Simulation summary

r2SCAN gives CNGS (Ca3Ga3NbSi2O14) a calculated bandgap of 4.22 eV.

r2SCAN+rVV10 and r2SCAN predicts that cubic PbSe2 [Pa-3, #205] has a ν of the strongest IR band of 91 cm⁻¹, an IR intensity of the most intense mode of 452 km/mol, a total integrated IR intensity of 533 km/mol and a highest infrared-active longitudinal optical mode frequency of 129 cm⁻¹.

r2SCAN gives orthorhombic PdSi an averaged Pd self-IFC of 142 N/m and an averaged Si self-IFC of 134 N/m.

r2SCAN predicts that tetragonal GaAlP2 [P-4m2, #115] has a Δa/a (%) per 1% ΔV/V of 0.34 and a percent c-axis strain at 1% volumetric strain of 0.33.

r2SCAN+rVV10 predicts that tetradymite (Bi14Te13S8) [R-3, #148] (at a temperature of 300 K) has a κL,a of 1.5 W/(m·K), a lattice thermal conductivity along [010] of 1.5 W/(m·K) and a c-axis phonon thermal conductivity kph of 0.46 W/(m·K).

r2SCAN gives InZr2(PO4)3 [R-3c] a one-dimensional rms displacement of In atoms at 0 K of 0.065 angstrom, a one-dimensional rms displacement of Zr atoms at 0 K of 0.034 angstrom, a one-dimensional rms displacement of P atoms at 0 K of 0.040 angstrom and a one-dimensional rms displacement of O atoms at 0 K of 0.065 angstrom.

r2SCAN+rVV10 gives In4AsP3 [P-43m] (at 300 K) a frequency at 50% cumulative lattice thermal conductivity of 40 cm⁻¹ and a frequency at 90% cumulative lattice thermal conductivity of 74 cm⁻¹.

HSE06 with spin–orbit coupling gives GeP2Se6 [R3] an intrinsic Seebeck coefficient along the a axis at 600 K of -512 μV/K, an intrinsic Seebeck coefficient along the a axis at 900 K of -319 μV/K, a Sc (undoped, 600 K) of -790 μV/K and a Sc (undoped, 900 K) of -540 μV/K.

r2SCAN+rVV10 gives trigonal BaMg2BiSb [P3m1, #156] (at a temperature of 300 K) a median mean free path of heat-carrying phonons of 45 nm, a median vg (heat carriers) of 1.6 km s⁻¹ and a median lifetime of heat-carrying phonons of 28 ps.

r2SCAN gives Cu2GeO3 [Cc] a frequency of the highest phonon mode of 789 cm⁻¹, a highest zone-center longitudinal optical phonon frequency of 789 cm⁻¹, an average phonon frequency of 314 cm⁻¹, a first-moment Debye temperature of 602 K, a largest frequency gap in the phonon band structure of 142 cm⁻¹ and a zero-point energy of 58.4 meV per atom.

r2SCAN gives orthorhombic Ca3IrN3 [Cmcm, #63] (remark: without LO-TO splitting) a maximum zone-center phonon frequency (no LO-TO splitting) of 764 cm⁻¹.

r2SCAN+rVV10 gives beta-K2SO4-type Rb2ZnBr4 a closest Zn–Br contact distance of 2.39 angstrom and a closest Rb–Br contact distance of 3.40 angstrom.